Simulation summary

compound & symmetry & case & theory & remark & activation energy for migration in the [001] direction [eV] & barrier to long-range 3D migration [eV] & solution energy at the highest saddle point, relative to bulk Ir [eV] \\
\hline
Ti$_{5}$Si$_{3}$ & P6$_{3}$/mcm, No. 193 & Ir interstitial migration & optB86b-vdW on r2SCAN geometries & not checked against measurements; a structure wasn't relaxed in its final electronic state & 0.38 & 2.58 & 0.85 \\